First-principles data

crystal	symmetry	case	functional	remark	result
polar orthorhombic ZrO₂ (space group Pca2_1) with 6.25% of the cations replaced by Sc and 3.12% of the anions replaced by Cl	-	stress-free, one quasi-random Zr30Sc2O62Cl2 cell	r²SCAN	not checked against measurements	unit-cell edge length a 5.313 angstrom; lattice parameter b 5.097 angstrom; c-axis lattice constant 5.123 angstrom
hydroxylated monoclinic HfO2(-111), with 2.3 terminal OH, 2.3 bridging OH and 2.3 H2O per nm²	-	N atom (in C6H19HfN3; bonded to 2 C and Hf) of reacted Hf(NMe2)4 (split into C6H19HfN3 (with H from the slab, on Hf and O) and C2H7N (with H from the slab, with no bond to the surface)), coverage 0.76 per nm²	PBEsol ΔSCF on r2SCAN+rVV10 geometries	not checked against measurements; other products may be lower	N 1s binding energy shift relative to N bonded to 2 C and one Hf in gas-phase TDMAH -0.57 eV
Pd₂Si (palladium silicide)	P6̄2m, No. 189	Zn diffusion by exchange with a vacancy, on Pd's site, paired with a vacancy of Pd	r²SCAN	not checked against measurements; activation energies built on it missed their lab check	E_m in the (001) plane 1.06 eV; upper bound on the 3D migration barrier 1.27 eV; peak energy of the highest impurity–vacancy exchange step, measured from the most strongly bound impurity–vacancy pair 0.20 eV
second intermediate in the aqueous oxidation of the Si-Si bond of Si(OH)3-Si(SiH3)(GeH3)2 (a cluster model of SiGe) by peracetic acid	-	3 further explicit waters, etchant at 1 mol/L, multistep oxidation; at this point: adduct	B3LYP-D4/C-PCM	-	interatomic distance r(Si-Si) for the bond to the departing group 2.366 angstrom
2×1-reconstructed Si(100) slab with both atoms of every dimer singly Cl-terminated	-	Ti atom (in C4H12O4Ti; bonded to 4 O, and to Cl of the surface) of reacted Ti(OMe)4 (turned into C4H12ClO4Ti (with Cl from the slab, on Si)), coverage 0.85 per nm²	r2SCAN+rVV10	other products may be lower	min. Ti-O bond distance 1.77 angstrom; largest bonded Ti–O distance 2.29 angstrom; Ti–Cl(surf) bond length 2.37 angstrom; height above the topmost non-hydrogen atom of the adsorbate-free surface 1.2 angstrom
complex of hydrogen with silicon-site nitrogen close to where Si₄O₅N₂ meets (001)-oriented Si	-	2.1 Å into the Si from interface 1	TASK	one site in one model; one charge is only metastable; the passivant doesn't stay bonded at the defect; the defect moves or rebonds away from this site; includes a wider rearrangement of the stack; its rebonding leaves an atom further out short of a bond; its depth differs with its charge; the same calculation in HSE06 missed its lab check	energy of the 0/-1 charge transition level above the valence-band maximum of silicon 2.69 eV
a single Co adatom on Ir(111) under 1.5% of biaxial compression	-	-	r2SCAN+rVV10	not checked against measurements	lowest hopping diffusion barrier 0.186 eV
Ba/Ta co-substituted Hf₀.₅Zr₀.₅O₂ (monoclinic, P21/c) with cation fractions of 6.25% and 12.5%, respectively	-	stress-free, one quasi-random Hf13Zr13Ta4Ba2O64 cell	GGA-PBEsol	not checked against measurements; the monoclinic phase is strongly distorted	ΔE vs. Pca2_1 -59.9 meV per formula unit
amorphous Y2O3	-	reaction Y-O + HBr → Y-Br + H-O of one molecule with one Y-O bond, at one 2.28 Å bond picked for a low transition state and for a low product, with the attacked Y bonded to 5 O, and the leaving O to 4 Y at angles of 92°, 92° and 132° to the bond	r2SCAN+rVV10	a learned potential made the glass; other bonds change too; the molecule falls apart with no barrier; the attacked bond doesn't fully break; includes a lasting rearrangement of the glass	zero-point energy correction to the reaction energy (relative to the free gas and the empty glass) 0.16 eV
magnesium-doped monoclinic ZrO₂, S.G. P21/c, 3.12% cation-site doping, O-site vacancies 1.56% compensating and 3.12% uncompensated	-	stress-free, one quasi-random Zr31MgO61 cell	r2SCAN+rVV10	-	lattice parameter β of the monoclinic cell 99.2 deg; volume per cation 34.98 Å^3
amorphous mixed oxide of indium, gallium and zinc in the atomic proportions 2:1:2	-	O atom (neighbours Ga at 1.88 Å (which has 4 O), In at 2.06 Å (5 O), In at 2.30 Å (6 O); 2.24 Å from the defect) at an O vacancy (charge +2; the missing O was bonded to 2 In and 1 Ga; nearest metals Ga at 2.0 Å, In at 2.2 Å, In at 2.5 Å, Ga at 3.3 Å and Zn at 3.6 Å)	LAK with a full core hole on r2SCAN geometries	such values missed their lab check; a learned potential made the glass; includes a lasting rearrangement of the glass	E_onset(with defect) − E_onset(without defect) for the same atom's O K-edge absorption -0.73 eV; O K-edge NEXAFS centroid shift referenced to the same atom without the defect 0.14 eV
gas-phase dissociative electron attachment e⁻ + AsMe2(SiMe3) → AsMe(SiMe3) + CH3⁻	-	-	PBE0-D3(BJ)//ωB97X-D3(BJ)	not checked against measurements	minimum energy thermochemically required for the reaction at 0 K 2.70 eV
ordered Mg₀.₂₅Zn₀.₇₅Se	P4̄3m, No. 215	Co at the Zn position, an ordered alloy	r²SCAN	-	shortest Co–Se bond length, q = +1 2.39 angstrom; Δr(Co) from the lattice site, q = +1 0.00 angstrom; shortest Co–Se bond length, q = 0 2.44 angstrom; Δr(Co) from the lattice site, q = 0 0.01 angstrom; shortest Co–Se bond length, q = -1 2.41 angstrom; Δr(Co) from the lattice site, q = -1 0.14 angstrom
amorphous In-Ga oxide (In:Ga = 2:1)	-	metal with a share of the trapped electrons at interstitial H (charge -1; with two electrons trapped on metals)	r2SCAN ΔSCF	not checked against measurements; a learned potential made the glass; without the cell's charged background, about 0.2 eV higher per unit of positive charge; some sites may ionize in a larger cell; some sites aren't minima in HSE06; some sites include a lasting rearrangement of the glass; most sites are probably less stable than at charge +1	mean shift in In 3d core-electron binding energy (ΔCEBE) across 48 sites where the atom is indium, measured from that element's average in the defect-free film -0.43 eV; lowest In 3d binding energy shift among 48 In sites with respect to the In average in the defect-free film -1.19 eV; highest In 3d core-level shift among 48 In sites, relative to the mean In 3d binding energy of the defect-free film 0.11 eV; In 3d ⟨ΔE_b⟩ over the 8 sites with bonds to 3 O (zero at the mean In binding energy of the film without defects) -0.54 eV; In 3d ⟨ΔE_b⟩ over the 27 sites with bonds to 4 O (zero at the mean In binding energy of the film without defects) -0.41 eV; In 3d ⟨ΔE_b⟩ over the 12 sites with bonds to 5 O (zero at the mean In binding energy of the film without defects) -0.37 eV
amorphous In-Ga mixed oxide with a molar In-to-Ga ratio of 1:5	-	O atom (bonded to 3 Ga; 3.63 Å from the defect) at an O vacancy (charge +2; the missing O was bonded to 3 Ga; nearest metals Ga at 2.1 Å, Ga at 2.4 Å, Ga at 3.0 Å, Ga at 3.1 Å and Ga at 3.6 Å)	LAK on r2SCAN geometries	such values missed their lab check; a learned potential made the glass; includes a lasting rearrangement of the glass	C_Q(¹⁷O) 5.43 MHz
stepped Rh(100) surface with a single Zr adatom at a close-packed step	-	-	RPBE	-	energy at the lower step edge relative to the terrace -0.435 eV